CdCa₂Ba (space group Cmcm, orthorhombic) was studied in PBEsol (remark: without LO-TO splitting), where its ω_max(Γ) equals 161 cm⁻¹. Within rev-vdW-DF2, Sc₂MgS₄ (space group R3̄m, rhombohedral) (+5.4% [112̄0]/[11̄00] shear strain) is found to have a hole effective mass (harmonic mean over directions) of 1.654 m_0, an elastic strain energy of 3.088 meV atom⁻¹ and a shearing stress (τ) of 0.778 GPa. Al₃InBAs₅ (space group R3m, rhombohedral) (+0.75% [112̄0]/[11̄00] shear strain) was studied in AM05, where its calculated electronic band gap equals 0.00 eV. Within GW (G0W0@HSE06), AgBC₄N₄ (space group P4̄3m, cubic) is found to have a strong-absorption edge at α = 10 × 10⁴ cm⁻¹ of 8.195 eV, a R(589 nm) of 4.000 %, an optical constant n at 589 nm of 1.500, an extinction coefficient at 589 nm of 0.000, an optical constant n at 193 nm of 1.657 and an extinction coefficient at 193 nm of 0.000.